First-principles data

1. reaction Ru(Me-amd)2(CO)* → Ru(Me-amd)2* + CO* on Ru(10-15), Me-amd: N,N'-dimethylacetamidinate: RPBE//rev-vdW-DF2 (remark: this method puts whole depositions too far uphill) reaction energy (each species adsorbed separately) -0.20 eV
2. reaction MoHCp(CO)2* → MoHCp(CO)* + CO* on Mo(110): optB88-vdW//rev-vdW-DF2 (remark: this method puts whole depositions too far uphill) reaction energy (each species adsorbed separately) 0.24 eV